## Pt3PdSe8, sheet
MS1 results
ionization potential: 5.72 eV

## orthorhombic PNO (space group I2_12_12_1, #24), Sb_P, substituted fraction x = 1/12
PBE0 results
remark: doubtful: the cell isn't fully relaxed
computed largest gap near EF: 5.419 eV
computed HOMO-LUMO gap: 5.419 eV

## monoclinic CaMnF6 (space group C2/m, #12), (0 1 0) facet, 11.4 Å slab
r2SCAN+rVV10 results
ionization potential: 8.35 eV

## orthorhombic MnNi3Te2Se2 (space group Cmm2, #35)
DFT-PBEsol results
remark: doubtful: the cells may be in different spin or electronic states, so their differences needn't come from the stated change
mixing energy relative to MnNi3Se4 and MnNi3Te4 in the P-43m structure: -6.653 meV per atom